Na₃AuC₄N₄ [R3c, no. 161]; r2SCAN+SOC; calculated band gap: 4.49 eV
Cs₂Na₂Mg₄AsP₃ [I4mm, no. 107]; HSE06; calculated band gap: 1.70 eV